Computed values

Ti2Cd2B3 (P-3m1, No. 164) by r²SCAN+rVV10 => fraction of the positive contribution to thermal expansion canceled by modes with negative Grüneisen parameters at room temperature (r2SCAN) 0.00 %